We ran HSE06 on a neutral interstitial oxygen atom in Ga<sub>9</sub>Ir<sub>2</sub>Y<sub>3</sub> (space group #12) (28-atom cell) and found that its density of electronic states g(E) within roughly 0.4 eV on either side of the Fermi level is 0.204 states/eV per atom.
When Au<sub>8</sub>Pd (space group #139) is calculated with PET-MAD-S 1.6 (machine-learned potential), the cell volume per atom is 17.5 Å^3/atom.
When CoFeVTi (space group #216) is calculated with SevenNet-0 (machine-learned potential), the bulk elastic modulus is 172 GPa.
We ran SevenNet-l3i5 (machine-learned potential) on a neutral interstitial fluorine atom in Ga<sub>2</sub>In<sub>3</sub>As<sub>4</sub>Sb (space group #8) (30-atom cell, from the pure elements) and found that its E<sub>f</sub> is -2.08 eV.
We ran HSE06 on InPd<sub>3</sub> (space group #59) and found that its density of electronic states g(E) within roughly 0.2 eV on either side of the Fermi level is 0.281 states/eV per atom.
We ran LDA on a neutral silicon vacancy in Ni<sub>4</sub>Ca<sub>3</sub>Si<sub>4</sub> (space group #217) (33-atom cell) and found that its density of electronic states g(E) within roughly 0.4 eV on either side of the Fermi level is 0.519 states/eV per atom.
We ran BEEF-vdW on the (11-20) surface of Pd8AuSn6 (space group R-3) (7.8 Å film) and found that its density of electronic states g(E) within roughly 0.2 eV on either side of the Fermi level is 0.514 states/eV per atom.
When a (11-20) slab of Pt<sub>3</sub>SrBa<sub>3</sub> (space group #148) (9.3 Å film) is calculated with HSE06, the calculated E<sub>gap</sub> is 0.00 eV.